Calculations on the (Hᵢ–Nᵢ) defect complex in w-AlN (charge +1, spin 1/2, about C1 symmetry) with DD-PBE0 on HSE06 geometries yield a net spin on all the Al atoms of 0.05 electrons, a net spin on all the H atoms of 0.01 electrons and a net spin on all the N atoms of 0.94 electrons. With r2SCAN on HSE06 geometries, we obtain for the F(O) defect in corundum (Al₂O₃) (charge 0, spin 1/2, about C2 symmetry) (remark: this charge is never the stable one) a net spin on all the Al atoms of 0.50 electrons, a net spin on all the F atoms of 0.16 electrons and a net spin on all the O atoms of 0.34 electrons.